Computed values

Calculations on Ag₃SiTe₄ (Pmn2₁, No. 31) with r²SCAN yield a lattice constant a of 8.597 Å, a lattice constant b of 7.669 Å, a lattice constant c of 7.384 Å, a density of 5.881 g/cm³, a mean distance to the nearest neighbour of 2.618 Å and a shortest distance between two atoms of 2.531 Å.

With r2SCAN+D3(BJ), we obtain for YCu₂Bi₂Te₂O₄ (I4/mmm, No. 139) a lattice constant a of 3.890 Å and a lattice constant c of 26.12 Å.

With r²SCAN, we obtain for Sr₂NiH₅ (I4mm, No. 107) a lattice constant a of 5.234 Å and a lattice constant c of 7.507 Å.

Calculations on YAlSi₂ (P3̄m1, No. 164) with r²SCAN yield a lattice constant a of 4.110 Å and a lattice constant c of 10.74 Å.